First-principles data

crystal & symmetry & system & method & result \\
\hline
intermetallic Y₂Pt & Pnma & +1% biaxial strain in the (100) plane & r2SCAN & distance from yttrium to the furthest atom in its first coordination sphere 3.055 Å; strain perpendicular to the (100) plane -1.021 % \\
intermetallic YLu₂Sc₃Pd₆ & Immm & -1% uniaxial strain along [001] & r2SCAN & distance from yttrium to the furthest atom in its first coordination sphere 2.953 Å; mean lateral strain ε_lat 0.354 % \\